* tetragonal MgZnSe2 in #115, point defect Ba_Zn, alloy with an ordered atomic arrangement: DD-RSH-CAM nearest-neighbor Ba-Se distance (charge state +2) 2.97 Å, displacement of Ba from the lattice site in charge state +2 1.53 Å, nearest-neighbor Ba-Se distance (charge state 0) 3.01 Å, displacement of Ba from the lattice site in charge state 0 0.02 Å
* hydrogen loss from adsorbed (CH3)3CNH2 ((CH3)3CNH2* → CH3C(CH2)(CH3)NH2* + H*) on the Ir(111) slab carrying 1.9 preadsorbed C5H4Me groups per nm², periodic surface cell of 1.61 square nanometres: rev-vdW-DF2 TS C···H distance (bond cleavage) 1.48 Å, magnitude of the imaginary frequency at the transition state in the rigid-slab approximation 830 1/cm, net charge on the adsorbate at the saddle point (Bader partitioning) 0.14 e, ZPE correction to the forward barrier -0.13 eV
* tetragonal diplatinum silicide in #139, suspended (101)-oriented film, 0.33 nm in thickness,, 3-atomic-layer slab, both surfaces Pt-terminated, unrelaxed spacing of 0.82 Å to the subsurface Si layer, T = 300 K, transport along [010]: RPBE on rescaled r²SCAN geometries (remark: not checked against measurements) ballistic electrical conductance per unit transverse length 3.94 G₀/nm, ballistic conductance per unit cross-sectional area 0.918 ×10¹⁵ S/m², per-area ballistic conductance ratio (G/A)/(G/A)_bulk 1.88, CRTA conductivity divided by the bulk value at identical τ 1.45
* the aqueous cleavage of the Si-Ge bond of SiH(OH)2-GeH3 (a cluster model of SiGe) by water (helped by NH3), 3 further explicit waters, etchant at 1 mol/L, associative path: LC-ωPBE-D3(BJ)/SMD//B3LYP-D4 (remark: this method missed its lab check; ωB97M-V's barriers for Ge and SiGe are far above those from measured etch rates) largest free energy barrier at 25 °C measured from the reactants or any preceding minimum 51.5 kJ/mol, log10 of the Eyring rate constant per bond (s⁻¹) at 25 °C and 1 M etchant 3.8
* amorphous GaZnO_x (Ga/Zn = 1/1), O atom (neighbours Ga at 1.84 Å (which has 4 O), Ga at 1.85 Å (4 O), Ga at 2.01 Å (5 O)), quenched sample no. 4, free of defects: LAK ΔSCF on r²SCAN geometries (remark: not checked against measurements; a learned potential made the glass) ΔBE(O 1s) relative to the O mean in the defect-free film 0.43 eV
* alpha-tellurium dioxide, point defect Mn_Te: DFT-HSE06 nearest-neighbor Mn-O distance (charge state +3) 1.52 Å, displacement of Mn from the lattice site in charge state +3 0.55 Å, nearest-neighbor Mn-O distance (charge state +2) 1.53 Å, displacement of Mn from the lattice site in charge state +2 0.45 Å, nearest-neighbor Mn-O distance (charge state 0) 1.70 Å, displacement of Mn from the lattice site in charge state 0 0.34 Å
* loss of one Br atom from adsorbed MoO2Br2 to the Mo(321) surface, leaving MoO2Br* and Br*, at a CH3 precoverage of 7.2 per nm², periodic surface cell of 1.11 square nanometres: RPBE//rev-vdW-DF2 (remark: the layer rearranges into a higher form than its reference, and a lower one may exist; the search may have missed a lower arrangement of the layer; further bonds break past the saddle) transition-state energy relative to the adsorbed reactant 0.66 eV, transition-state level on the energy profile, with the gas-phase reactant as zero -0.07 eV
* wurtzite gallium nitride, point defect Ta_i, total magnetization (μB): 0 for q = +5, 1 for q = +4: DFT-r2SCAN (remark: the same atoms are lower as another defect; an unsure charge correction; such values missed their lab check) Franck–Condon energy EFC in final charge state +5, from the ground-state geometry of initial charge state +4 0.69 eV, HR factor, q = +5, starting at the q = +4 geometry 23, energy of the effective phonon mode at charge +5, 1D configuration coordinate for the +5/+4 transition 25 meV, Franck–Condon energy EFC in final charge state +4, from the ground-state geometry of initial charge state +5 0.75 eV, HR factor, q = +4, starting at the q = +5 geometry 25, energy of the effective phonon mode at charge +4, 1D configuration coordinate for the +5/+4 transition 26 meV
* β-phase Si3N4 (0001) surface with areal densities of 6.0 NH2/nm² and 6.0 NH/nm², band of the scissor of NH2 bonded to Si (4 modes per cell) at the reacting site after the step N-H* + HfI4 → N-HfI3* + HI, slab model with a cell area of 1.5 nm²: DFT-PBEsol (remark: such values missed their lab check in r2SCAN+rVV10; the product may have lower forms) harmonic band position averaged over modes with intensities as weights 1484 1/cm
* cubic InAl3As4 in #215, point defect B_As, alloy with an ordered atomic arrangement: DD-RSH-CAM (remark: not converged with the cell's size) (0/−) acceptor level above the valence band 0.49 eV, (0/−) acceptor level below the conduction band 1.77 eV, (−/2−) double acceptor level above the valence band 0.81 eV, (−/2−) double acceptor level below the conduction band 1.45 eV
* wurtzite zinc oxide, point defect Re_Zn, charge +2, spin 3/2, about Cs symmetry, nucleus: Zn with 4 O at 1.92 to 2.09 Å, 3.06 Å from the atom with the most spin, mean of 2 alike: DD-PBE0 on HSE06 geometries (remark: the isotropic part lacks core polarization) isotropic hyperfine coupling constant of ⁶⁷Zn 7.97 MHz, ⁶⁷Zn dipolar hyperfine coupling T (A∥ = a_iso + 2T) 0.21 MHz
* initially clean Si(100)-p(2×2) (asymmetric dimers) with 6.8 HCl/nm² added, recoil ejection of Si2HCl3 from the surface, Si2HCl3 with 2 Si-Si bonds to the surface given a translational kick straight out along the normal, its Si starting 3.16 Å under the highest atom, in a 1.18 nm² cell at 0 K: PBEsol on r²SCAN geometries (remark: the same calculation in r2SCAN missed its lab check on differences between elements' cohesive energies) energy required to fully detach neutral Si2HCl3 without re-optimisation of either fragment 4.88 eV